Computed values

PBEsol on r2SCAN geometries predicts that an extra Mo atom in amorphous Ga2O3 (charge +3, Fermi level at mid-gap, mean over cells' lowest sites) (remark: not checked against measurements; a learned potential made the glass; an electronic state is unsure; charge or spin leaves the guest in some cells; this method may prefer other sites) has a heat of solution relative to bulk Mo of -2.68 eV and a dissolution energy with respect to a free Mo atom of -9.80 eV. r2SCAN+rVV10 on rescaled rev-vdW-DF2 geometries predicts that outward diffusion of H at the Mo(111) surface (1.9 H atoms/nm², from its most stable site up to 2.15 Å deep to that on the surface) (remark: the same calculation in rev-vdW-DF2 missed its lab check; run without spin, though it may be magnetic) has an overall electronic energy barrier (w/o ZPVE) of 0.39 eV. DFT-HSE06 predicts that a defect pair of niobium replacing tin and zinc replacing tin in rutile SnO2 (charge 0, spin 1/2, about Cs symmetry, nucleus: Sn with 6 O at 2.04 to 2.09 Å, 4.82 Å from the atom with the most spin, mean of 2 alike) (remark: the isotropic part lacks core polarization) has a smallest-magnitude principal value of the ¹¹⁹Sn hyperfine tensor of 11.3 MHz, a ¹¹⁹Sn hyperfine A-tensor eigenvalue with the second-largest absolute value of 13.8 MHz and a largest-magnitude ¹¹⁹Sn A-tensor principal component of 13.9 MHz. DFT-r2SCAN gives one additional Sn atom in an amorphous SiO2 network carrying one OH group per six Si atoms (q = +1, ensemble mean over amorphous models, lowest-energy site in each) (remark: this method missed its lab check; the glass is a bond-switching model) a distance between Sn and the closest atom of 2.40 angstrom.